First-principles data

MS-B86bl run on HfNb3O8 [R-3m], +2% biaxial strain in the (0001) plane finished: DOS within ~0.4 eV of EF = 0.614 states/eV per atom
DFT-r2SCAN run on Al8 Fe4 Hf1 [I4/mmm], under 7.5 GPa finished: DOS within ~0.4 eV of EF = 0.408 states/eV per atom, spin polarization near the Fermi level = -24.15 %, largest local spin magnetic moment μ_spin = 1.708 μ_B